Computed values

formula	case	method	Wiberg bond order from Mo to the ligand's alcohol O	lowest Mo–O(carboxyl) Wiberg bond index	greatest Wiberg BO of any Mo–O(carboxy) bond	minimum Mo=O Wiberg bond order	largest Mo=O Wiberg bond index	WBI of the Mo–O(hydroxide) bond
[MoO2(C6H5O7)(OH)]²⁻ dianion in the aqueous phase	distorted octahedral, singlet, ligand bound by 1 alcohol O and 2 carboxyl O, protonated at carboxyl O; ligand, in any protonation state: citrate	ωB97M-V/SMD//B3LYP-D4 with no outer waters	0.69	0.22	0.25	1.64	1.66	0.74